CH4 adsorbed on Ir(111)-(2×2)-O with 0.25 ML O in fcc hollows (undissociated, 0.98 molecules/nm²) was studied in r2SCAN+rVV10, where its shortest bond from adsorbate H to surface Ir equals 2.20 Å and its largest change in C-H bond length on adsorption equals 0.023 Å.